DFT results

1. aqueous [Hg(NH2OH)2(H2O)3]²⁺, distorted square pyramidal, singlet, ligand bound by 2 amine N, protonated at O on N ×2; ligand, in any protonation state: hydroxylamine: ωB97M-V/SMD//B3LYP-D4 with no outer waters WBI of the Hg–N bond to the ligand's amino group 0.37, WBI_max(Hg–OH₂) 0.04